Computed values

When TaCo3 intermetallic (R-3m) is calculated with r2SCAN, the magnetization M is 0.5 μB/atom.
We ran r2SCAN on Ba3Bi2Na2O7Zn2Zr2 (I4/mmm) and found that its magnetization M is 0.0 μB/atom.
We ran PBEsol on Ac12Mg8Ir5 (F-43m) and found that its magnetization M is 0.0 μB/atom.
We ran r2SCAN on AlGe8Pr12Si3 (Amm2) (remark: 4f moments left out) and found that its magnetization M is 0.0 μB/atom.
We ran LDA on LaGaN (lanthanum gallium nitride) (P4/nmm) and found that its magnetization M is 0.0 μB/atom.
When MgSc6C2O6 (Fmmm) is calculated with r2SCAN, the magnetization M is 0.0 μB/atom.
When Li9Pt2Ir8Te20 (lithium platinum iridium telluride) (P-3m1) is calculated with r²SCAN+rVV10, the magnetization M is 0.0 μB/atom.
We ran r²SCAN+rVV10 on HfMgO6Rb3Sc (P-6c2) and found that its magnetization M is 0.0 μB/atom.